Calculated properties

Within r2SCAN-D4/SMD//B3LYP-D4, aqueous-phase Si–N bond cleavage by H2O in the silicon nitride model cluster Si(NH2)(OH)2-N(SiH3)2 (associative route in pure H₂O, 3 explicit waters in addition to the reactants) (remark: this method missed its lab check; in ωB97M-V/SMD it lies below a neighboring minimum, so is no barrier from that side) is found to have a G(TS2) − G(separated reactants) for H transfer at 25 °C of 38.5 kJ/mol and a ΔG(isolated reactants → TS3) at 25 °C with Si-N bond breaking and H transfer in TS3 of 37.3 kJ/mol.

the silicon nitride wet-etch step in which aqueous HF with acetic acid breaks the Si-N bond of the model cluster Si(NH2)3-N(SiH3)2 (microsolvated by 3 additional H2O, c(preassociated etchant) = 1 mol/L, associative path) was studied in ωB97M-V/C-PCM//B3LYP-D4 (remark: this method missed its lab check; in ωB97M-V/SMD it lies below a neighboring minimum, so is no barrier from that side), where its G(TS2) − G(separated reactants) for H transfer at 25 °C equals -34.1 kJ/mol and its ΔG(TS4) vs. separated reactants (H transfer, 25 °C) equals -45.8 kJ/mol.

Within LC-ωPBE-D3(BJ)/SMD//B3LYP-D4, the cleavage of the Si–H bond in the silicon cluster model SiH(SiH3)2–H by HF in aqueous solution (associative pathway, 3 additional explicit waters, etchant concentration 1 mol/L) (remark: this method missed its lab check; in ωB97M-V/SMD it lies below a neighboring minimum, so is no barrier from that side) is found to have a ΔG(TS2, Si–H cleavage + H transfer) vs. separated reactants at 25 °C of 83.6 kJ/mol.

the aqueous cleavage of the Si-Si bond of Si(SiH3)2(OH)-SiH3 (a cluster model of silicon) by water (helped by NH3) (3 further explicit waters, etchant at 1 mol/L, associative path) was studied in PBE0-D3(BJ)/SMD//B3LYP-D4 (remark: this method missed its lab check; no saddle was found, so a constrained structure stands in for it), where its Gibbs free energy of TS2 (Si–Si bond cleavage) relative to the separated reactants at 25 °C equals 84.4 kJ/mol.

Si-O scission by HF with HCl (aqueous, SiO2 modeled as the cluster Si(OSiH3)(OH)2-OSiH3) (microsolvated by 3 additional H2O, c(preassociated etchant) = 1 mol/L, associative path) was studied in LC-ωPBE-D3(BJ)/SMD//B3LYP-D4 (remark: this method missed its lab check; in ωB97M-V/SMD it lies below a neighboring minimum, so is no barrier from that side), where its G(TS2) − G(separated reactants) for H transfer at 25 °C equals 40.6 kJ/mol and its Gibbs free energy of TS3 (H transfer) relative to the separated reactants at 25 °C equals 38.6 kJ/mol.

the aqueous-phase gallium–arsenic bond oxidation of Ga(OH)2(H2O)-AsH2 (a model cluster for GaAs) with H2O2 as the oxidizing agent and H3O⁺ present (+3 explicit H2O, [preassociated etchant] = 1 M, stepwise oxidation) was studied in r2SCAN-D4/SMD//B3LYP-D4 (remark: this method missed its lab check; in ωB97M-V/SMD it lies below a neighboring minimum, so is no barrier from that side; includes the metal's uptake of water; the metal may hold too few waters), where its Gibbs free energy of TS2 (2 H transfers) relative to the separated reactants at 25 °C equals -295.3 kJ/mol.

HF2⁻-induced Si–N bond breaking in water at the Si(NH2)-NH vertex of a Si4(NH)6 cage that represents silicon nitride and carries H at its remaining vertices (associative pathway, 3 additional explicit waters, etchant concentration 1 mol/L) was studied in ωB97M-V/C-PCM//B3LYP-D4 (remark: this method missed its lab check; in ωB97M-V/SMD it lies below a neighboring minimum, so is no barrier from that side), where its G(TS2) − G(separated reactants) for the Si–N bond-breaking step at 25 °C equals -5.1 kJ/mol.

Within ωB97M-V/C-PCM//B3LYP-D4, the aqueous cleavage of the Si-Si bond of Si(SiH3)(CH3)(OH)-SiH3 (a cluster model of silicon with carbon) by water (adduct-free direct route in pure H₂O, 3 explicit waters in addition to the reactants) (remark: this method missed its lab check; in ωB97M-V/SMD it lies below a neighboring minimum, so is no barrier from that side) is found to have a Gibbs free energy of TS2 (2 H transfers) relative to the separated reactants at 25 °C of 83.7 kJ/mol.